Calculated properties

Within a study of an altermagnet's splitting in HSE06 (with r2SCAN+U's k-mesh correction), Co4B6O13 in I-43m (remark: from a coarse k-mesh) is found to have a mean altermagnetic spin-splitting energy calculated with the HSE06 hybrid functional of 0.036 eV.

LiNiF4 in I41md was studied in a test of r2SCAN+U's magnetic order (no splitting calculated), where its mean altermagnetic spin-splitting energy calculated with the HSE06 hybrid functional equals 0.000 eV.

Y2MnFeO6 in P21/m was studied in a test of r2SCAN+U's magnetic order (no splitting calculated), where its mean altermagnetic spin-splitting energy calculated with the HSE06 hybrid functional equals 0.000 eV.

Within a study of an altermagnet's splitting in HSE06 (with r2SCAN+rVV10's k-mesh correction), Li3MnAgBi2 in I212121 is found to have a mean altermagnetic spin-splitting energy calculated with the HSE06 hybrid functional of 0.060 eV.

K2AgCuF6 in P21/c was studied in a study of an altermagnet's splitting in HSE06 (with r2SCAN's k-mesh correction) (remark: from a coarse k-mesh), where its mean altermagnetic spin-splitting energy calculated with the HSE06 hybrid functional equals 0.002 eV.

Na2VS2F in P-3m1 was studied in a test of r2SCAN's magnetic order (no splitting calculated), where its mean altermagnetic spin-splitting energy calculated with the HSE06 hybrid functional equals 0.000 eV.

Ba2CoUO6 in Fm-3m was studied in a test of r2SCAN+U's magnetic order (no splitting calculated), where its mean altermagnetic spin-splitting energy calculated with the HSE06 hybrid functional equals 0.000 eV.

Within a test of r2SCAN's magnetic order (no splitting calculated), CuCrO(AsO4) in C2/c is found to have a mean altermagnetic spin-splitting energy calculated with the HSE06 hybrid functional of 0.000 eV.

LiCo2AlO4 in Pmn21 was studied in a test of r2SCAN+U's magnetic order (no splitting calculated), where its mean altermagnetic spin-splitting energy calculated with the HSE06 hybrid functional equals 0.000 eV.

Within a test of r2SCAN+rVV10's magnetic order (no splitting calculated), BaRuCl6 in R-3m is found to have a mean altermagnetic spin-splitting energy calculated with the HSE06 hybrid functional of 0.000 eV.

NH4Cu2F5 in Cc was studied in a study of an altermagnet's splitting in HSE06 (with r2SCAN's k-mesh correction) (remark: from a coarse k-mesh), where its mean altermagnetic spin-splitting energy calculated with the HSE06 hybrid functional equals 0.071 eV.

VO2 in Pca21 was studied in a test of r2SCAN+U's magnetic order (no splitting calculated), where its mean altermagnetic spin-splitting energy calculated with the HSE06 hybrid functional equals 0.000 eV.

NiMnBr4 in P21212 was studied in a study of an altermagnet's splitting in HSE06 (with r2SCAN+U+rVV10's k-mesh correction), where its mean altermagnetic spin-splitting energy calculated with the HSE06 hybrid functional equals 0.059 eV.

Ga2ReO6 in P42/mnm was studied in a study of an altermagnet's splitting in HSE06 (with r2SCAN's k-mesh correction), where its mean altermagnetic spin-splitting energy calculated with the HSE06 hybrid functional equals 0.067 eV.

Within a study of an altermagnet's splitting in HSE06 (with r2SCAN+U's k-mesh correction), HoFeO3 in Pnma (remark: from a coarse k-mesh) is found to have a mean altermagnetic spin-splitting energy calculated with the HSE06 hybrid functional of 0.019 eV.

Within a test of r2SCAN+U's magnetic order (no splitting calculated), NiTeO4 in P-421m is found to have a mean altermagnetic spin-splitting energy calculated with the HSE06 hybrid functional of 0.000 eV.